PET-OMat-S (machine-learned potential) run on MnSb₄ (#12) finished: GH = 30.49 GPa, VRH Young's modulus = 71.56 GPa, max. Γ phonon freq. (computed cell) = 251.1 cm^-1, VRH Poisson's ratio = 0.173, longitudinal acoustic velocity (polycrystalline average) = 3.394 km/s, speed of sound (shear waves, polycrystal) = 2.133 km/s